Simulation summary

Formula	Space group	Case	Method	Remark	Result
InF3 + AlH3 → InHF2 + AlH2F (gas-phase ligand exchange)	-	-	PW6B95-D3(BJ)//ωB97X-D3(BJ)	not checked against measurements	reaction enthalpy ΔH_r (298 K) -173.5 kJ mol⁻¹
O-loss channel forming CoF⁻ in DEA to gaseous CoOF	-	-	r2SCAN-D4//ωB97X-D3(BJ)	not checked against measurements	reaction threshold energy from thermochemistry at 0 K 3.48 eV
TiCl(OH) + Cl channel of gas-phase TiCl2(OH) dissociation	-	-	CCSD(T)//ωB97X-D3(BJ)	not checked against measurements	BDE at 0 K 4.77 eV
BNi4Y	P6/mmm, #191	-	r2SCAN + SOC	not checked against measurements	product of bulk resistivity and electron mean free path for current along a, with constant mean free path 24.9 ×10⁻¹⁶ Ω m²; product of bulk resistivity and electron mean free path for current along c, with constant mean free path 9.26 ×10⁻¹⁶ Ω m²; ρλ averaged over directions at constant λ 15.9 ×10⁻¹⁶ Ω m²
β-Si3N4(0001) with 6.0 × 10¹⁴ OH/cm² and 6.0 × 10¹⁴ NH/cm²	-	etch step (*N)2SiF2 + HF(g) + NH3(g) → (*N)SiF3 + *NH + NH3(g) (HF breaking the Si-N back bond, with NH3 as the proton's relay; once the site has reacted with 1 HF; the site also has a dative bond to *NH2), 1.50 nm² cell	rev-vdW-DF2//r2SCAN+rVV10	r2SCAN+rVV10 missed its lab check on barriers; a higher saddle may lie on the way; a lower path may exist; the saddle covers only a later part of the step; the saddle covers only part of the step; the surface is metastable, as it has a lower form	reverse activation barrier with respect to the adsorbed final state 1.25 eV
aqueous [MoO(O2)2(OH)]⁻	-	roughly pentagonal pyramidal, singlet, ligand bound by 4 O; ligand, in any protonation state: peroxide	B3LYP-D4/C-PCM with no outer waters	-	internuclear distance between the most positively charged H and the O bonded to it 0.971 Å; ZPE 73.3 kJ mol⁻¹; co-ordination number of the molybdenum centre 6
wurtzite AlN with Be on 8.33% of the cation sites and Si on 8.33% of the cation sites	-	stress-free, one quasi-random Al40Be4Si4N48 cell	r2SCAN+rVV10	this method missed its lab check	ε_∞,⊥ 4.24; ε∞ (E ∥ c) 4.45
FeSi-type RhSn	-	r2SCAN structure	LAK	-	resistivity–mean free path product, constant-λ approximation 49.2 ×10⁻¹⁶ Ω m²
isolated neutral Br–Ag diatomic system	-	lowest electronic state found, spin-unrestricted	scalar-relativistic r2SCAN	-	number of excess majority-spin electrons at a distance of 0.3 Å 0.00; number of excess majority-spin electrons at a distance of 0.35 Å 2; number of excess majority-spin electrons at a distance of 0.45 Å 2; number of excess majority-spin electrons at a distance of 0.5 Å 2; number of excess majority-spin electrons at a distance of 0.6 Å 2; number of excess majority-spin electrons at a distance of 0.8 Å 0.00
amorphous Ga-Zn-O with Ga:Zn = 5:1	-	Ga atom (neighbours O at 1.82, 1.84 and 1.86 Å; nearest metal Ga at 2.77 Å; 1.89 Å from the defect) at an O vacancy (charge +1; the missing O was bonded to 2 Ga and 1 Zn; nearest metals Ga at 1.9 Å, Ga at 1.9 Å, Zn at 2.6 Å, Ga at 3.1 Å and Ga at 3.3 Å)	HSE06 on r2SCAN geometries	not checked against measurements; a learned potential made the glass; this method's Ga and In couplings were 30 to 70% too small in two measured radicals; the isotropic part lacks core polarization; this form is never the stable one in HSE06	A_iso(⁶⁹Ga) 776 MHz; smallest-magnitude principal value of the ⁶⁹Ga hyperfine tensor 715 MHz; ⁶⁹Ga hyperfine principal value (intermediate in magnitude) 720 MHz; gallium-69 principal hyperfine parameter A of largest magnitude 892 MHz
bare Mo(110) slab	-	reaction Mo(CO)6 → Mo(CO)6* (between the inhibitors) at a full inhibitor layer of C6H6 (bound by C6H6 → C6H5* + ½ H2; 2.6 per nm²), 1.54 nm² cell, gas at 10 Pa	transition-state theory on rev-vdW-DF2//r2SCAN+rVV10	not checked against measurements; from a constrained structure, not a true saddle; the inhibitors move aside, over an unknown barrier; the top may be a constrained point on the way into the layer; with estimated vibrations	log₁₀ of the net reaction rate per surface site (s⁻¹) at 150 °C, side reactions ignored -6.7; log₁₀ of the net reaction rate per surface site (s⁻¹) at 250 °C, side reactions ignored -5.8; log₁₀ of the net reaction rate per surface site (s⁻¹) at 350 °C, side reactions ignored -5.1
W(110) (clean surface)	-	surface W atom (bonded to 10 W, and to O of the adsorbate; 0.1 Å above the adsorbate-free surface's top heavy atom; one of 2 alike) beside intact adsorbed Mo(CO)6, coverage 0.88 per nm²	r2SCAN+rVV10	at best metastable, as a reacted form is lower	smallest bonded W–W distance 2.69 Å; max. W-W bond distance 3.26 Å; substrate–adsorbate bond distance d(W–O) 2.25 Å